DFT results

- Sc3Rh2Ag [P4/mmm], neutral Ag vacancy, 24-atom cell, from the pure elements: HSE06 (remark: doubtful: it includes the strain energy of another functional's geometry) E_f 1.19 eV
- Sr2Mg2Sb3 [P-1], neutral magnesium vacancy defect (VMg) (site 2 of 2), supercell size: 28 atoms, reference: pure elements: r2SCAN E_f 2.47 eV
- Ta2NbMoS8 [Pmm2], neutral S vacancy (next to 1 Nb and 2 Ta), 24-atom cell, from the pure elements: LDA (remark: doubtful: it includes the strain energy of another functional's geometry) E_f 2.94 eV
- ordered Ga0.4Al0.6P0.5Sb0.5 [P1], neutral phosphorus vacancy defect (VP) (site 1 of 5), supercell size: 40 atoms, reference: pure elements: PBEsol E_f 3.20 eV
- LaZnSi [I-4m2], neutral interstitial lanthanum (La_i), supercell size: 30 atoms, reference: pure elements: r²SCAN+SOC (remark: doubtful: it includes the strain energy of another functional's geometry) E_f 3.10 eV
- TiTaNb2Co8 [P-4m2], neutral antisite niobium on the cobalt sublattice (NbCo) (site 2 of 2), supercell size: 24 atoms, reference: pure elements: PBEsol E_f 0.79 eV
- Ba5Ga5Si [P-6m2], neutral interstitial silicon (Si_i), supercell size: 33 atoms, reference: pure elements: r2SCAN E_f 0.33 eV
- Na2MgZrSe4 [P2/m], neutral zirconium vacancy defect (VZr), supercell size: 32 atoms, reference: pure elements: MACE-MPA-0+D3(BJ) (machine-learned potential) E_f 7.55 eV
- CrCoAl5 [P4/mmm], neutral aluminum vacancy defect (VAl) (11-fold site), supercell size: 28 atoms, reference: pure elements: SevenNet-0 (machine-learned potential) E_f 1.64 eV
- ZrTiTe4 [P2/m], neutral Te vacancy (next to 2 Ti and 1 Zr), 24-atom cell, from the pure elements: MACE-MPA-0 (machine-learned potential) (remark: doubtful: it includes the strain energy of another functional's geometry) E_f 1.65 eV
- Ca2RhAgN [P4/mmm], neutral silver vacancy defect (VAg), supercell size: 30 atoms, reference: pure elements: HSE06 (remark: doubtful: it includes the strain energy of another functional's geometry) E_f 0.44 eV
- Al7P6As [Imm2], neutral phosphorus vacancy defect (VP) (site 1 of 3), supercell size: 28 atoms, reference: pure elements: PBEsol+D3(BJ) (remark: doubtful: it includes the strain energy of another functional's geometry) E_f 4.04 eV
- BaAg2GeS4 [I222], neutral antisite silver on the barium sublattice (AgBa), supercell size: 32 atoms, reference: pure elements: vdW-DF-cx (remark: doubtful: it includes the strain energy of another functional's geometry) E_f 5.61 eV
- Zr3N [R-3c], neutral boron in an interstitial position (B_i), in the nitrogen-rich limit, using a cell of 32 atoms: MS0 (remark: doubtful: it includes the strain energy of another functional's geometry) E_f -0.53 eV
- ordered Ge3.5Si3.5C [Cm], neutral hydrogen in an interstitial position (H_i), supercell size: 32 atoms, reference: pure elements: SevenNet-0 (machine-learned potential) E_f -0.40 eV
- CaAuCu4 [F-43m], neutral antisite calcium on the gold sublattice (CaAu), supercell size: 24 atoms, reference: pure elements: PBEsol E_f 0.82 eV
- NbMo3Se6Te2 [P3m1], neutral interstitial selenium (Se_i), supercell size: 36 atoms, reference: pure elements: r2SCAN (remark: doubtful: it includes the strain energy of another functional's geometry) E_f 1.53 eV
- Rb2OsF2Cl4 [C2/m], neutral Rb vacancy, 36-atom cell, from the pure elements: r²SCAN+D3(BJ) E_f 4.30 eV
- MgZn5O6 [C2/m], neutral antisite magnesium on the zinc sublattice (MgZn) (site 1 of 3), supercell size: 36 atoms, reference: pure elements: HSE06 E_f -2.80 eV
- HfVMo14 [Cmmm], neutral molybdenum vacancy defect (Va_Mo) (site 2 of 6), supercell size: 32 atoms, reference: pure elements: mBEEF (remark: doubtful: it includes the strain energy of another functional's geometry) E_f 3.83 eV
- Ge3Si2C [P3m1], neutral germanium vacancy defect (VGe) (next to 3 Ge and 1 Si), supercell size: 24 atoms, reference: pure elements: PBEsol E_f 0.96 eV
- BaPt2Sb2 [C2/m], neutral Pt vacancy (next to 1 Pt and 4 Sb), 40-atom cell, from the pure elements: rev-vdW-DF2 (remark: doubtful: it includes the strain energy of another functional's geometry) E_f 0.38 eV
- Ti2TaMo3 [P3m1], neutral Mo vacancy (next to 3 Mo, 3 Ta and 2 Ti), 36-atom cell, from the pure elements: r²SCAN+SOC (remark: doubtful: it includes the strain energy of another functional's geometry) E_f 3.23 eV
- Sc2AuGa3 [P3m1], neutral Sc-on-Au antisite, 36-atom cell, from the pure elements: r2SCAN E_f 2.49 eV
- FeAl2 [Fd-3m], neutral antisite aluminum on the iron sublattice (AlFe), in the aluminum-rich limit, using a cell of 24 atoms: MACE-MPA-0 (machine-learned potential) E_f -0.07 eV
- RbLiPdF6 [P312], neutral fluorine vacancy defect (VF), supercell size: 27 atoms, reference: pure elements: HSE06 E_f 2.31 eV
- quadruple perovskite CaCu3Mn4O12, neutral antisite calcium on the copper sublattice (CaCu), supercell size: 40 atoms, reference: pure elements: r2SCAN (remark: doubtful: the cells may be in different spin or electronic states, so their differences needn't come from the stated change) E_f -4.82 eV
- HfMn6Ge6 [P6/mmm], neutral Ge vacancy (site 3 of 3), 39-atom cell, from the pure elements: r2SCAN E_f 2.18 eV
- YAuO2 [P63/mmc], neutral oxygen vacancy defect (VO), supercell size: 32 atoms, reference: pure elements: PBEsol E_f 3.77 eV
- CdSn7O8 [Pmm2], neutral hydrogen in an interstitial position (H_i), supercell size: 32 atoms, reference: pure elements: r²SCAN+rVV10 E_f -0.01 eV
- K2NaLiTe2 [P-4m2], neutral Na-on-Li antisite, 48-atom cell, from the pure elements: HSE06 (remark: doubtful: it includes the strain energy of another functional's geometry) E_f 0.14 eV
- TiHfCN [Pmm2], neutral antisite hafnium on the titanium sublattice (HfTi) (next to 4 C and 2 N), supercell size: 32 atoms, reference: pure elements: r²SCAN+SOC (remark: doubtful: it includes the strain energy of another functional's geometry) E_f -0.20 eV